When AgAt6Au2Li3 [P31m] is calculated with HSE06, the D_calc is 6.642 g/cc, the avg. NN distance r_NN is 2.879 Å, the unit cell dimension a is 8.220 Å, the lattice parameter c is 7.616 Å, the mean separation ⟨d⟩ between silver and its 4 closest neighbors is 2.943 Å and the mean separation ⟨d⟩ between gold and its 4 closest neighbors is 2.893 Å.